Calculated properties

(110) NdIrSi surface [P2₁3], outermost layer 2 Nd, subsurface NdIrSi and, on the other side, outermost layer NdIrSi, subsurface Ir by r2SCAN -> mean surface energy 1.59 J/m², mean tensile surface stress averaged over directions 1.0 N/m